With r2SCAN, we obtain for Ru3RhSn8 in P422 a volume of 19.6 Å³/atom.

With r2SCAN, we obtain for BaPtSb2 in P2/m a phonon-limited resistivity at 300 K of 32.7 μΩ cm.